Cu15Al4Ge [P4/mmm] | r²SCAN | states at the Fermi level per eV per atom of its element (Cu 3d) 0.084 | states at the Fermi level per eV per atom of its element (Al 3p) 0.48 | states at the Fermi level per eV per atom of its element (Ge 4s) 0.062 | states at the Fermi level per eV per atom of its element (Ge 4p) 0.47
OsBrCl3 [P21/c] | r2SCAN+rVV10 | calculated band gap 0.72 eV